## KErS2 (space group R-3m), Pb substituting for Er, 1 in 7
r2SCAN results
cell spin magnetic moment: 19 μB
maximum local spin moment: 2.962 μB